DFT results

r²SCAN gives orthorhombic MnCo$_5$N$_2$ (Cmmm) a net magnetic moment of 0.00 μB per atom. r²SCAN gives monoclinic Nb$_4$C$_5$ (Pm) a net magnetic moment of 0.00 μB per atom.